Calculated properties

compound & symmetry & system & theory & remark & result & observed \\
\hline
orthorhombic BaCl2 & Pnma, orthorhombic & fixed BaBr2 cell & r²SCAN & without LO-TO splitting & highest-frequency Γ mode without LO–TO splitting 175 1/cm & - \\
trigonal TiSiC2 & P3m1, trigonal & biaxially strained by +0.75% in the (0001) plane & r2SCAN+rVV10 & - & CBM effective mass 0.29 m0 & - \\
LiFeS2O8 & C2/m & at 2 GPa & SCAN & - & net magnetic moment μ 0.42 Bohr magnetons per atom & - \\
zinc-blende BeSe & F-43m & +1% uniaxial strain along [110] & GGA-PBEsol & - & average volume per atom 17.0 Å³ per atom & - \\
hexagonal SnGe & P6_3mc, hexagonal & at a pressure of 6 GPa & GFN1-xTB (tight binding) & - & ΔH relative to Pmma 53.98 meV per atom & - \\
CdZnS2 & P63mc & - & GGA-PBE & - & enthalpy of formation -0.69 eV/atom & - \\
rhombohedral YScO3 & R-3c, rhombohedral & - & GGA-PBEsol & without LO-TO splitting & highest-frequency Γ mode without LO–TO splitting 695 1/cm & - \\
CaCu5-type LaNi5 & - & - & GGA-PBE & - & net magnetic moment μ 0.23 Bohr magnetons per atom & - \\
rhombohedral CaZnO2 & R3m, rhombohedral & R3m ordering, 38% unlike pairs & LDA & - & calculated band gap 2.27 eV & - \\
trigonal InGaSb2 & P3m1, trigonal & - & HSEsol & - & calculated band gap 0.00 eV & Ga0.5In0.5Sb (alloy, F-43m): band gap = 0.43 eV \\
orthorhombic BaCaZr2O6 & Imm2, orthorhombic & - & MACE-MPA-0 (machine-learned potential) & - & energy difference ΔE with respect to the Amm2 phase -33.07 meV per atom & - \\
monoclinic RbHS & P2_1/m, monoclinic & fixed KHS cell & GGA-PBEsol & - & average nearest-neighbor distance 1.876 Å; mean Rb-site bond distance (CN = 10) 3.161 Å & - \\
orthorhombic AlBN2 & Pmm2, orthorhombic & - & rev-vdW-DF2 & - & CBM effective mass 0.47 m0 & - \\
rhombohedral TiPS3 & R-3, rhombohedral & biaxially strained by +2% in the (0001) plane & r2SCAN+rVV10 & - & DOS near EF (about ±0.2 eV) 0.266 states/eV per atom; near-EF spin polarization -17.72 %; highest spin moment of any atom 0.887 μB & - \\
KNbO2S & P4mm & +4.5% biaxial strain in the (001) plane, other dimensions held & PW91 & - & calculated band gap 1.59 eV & - \\
wurtzite SiGe & - & - & PET-OMAD-S (machine-learned potential) & - & average volume per atom 21.2 Å³ per atom & - \\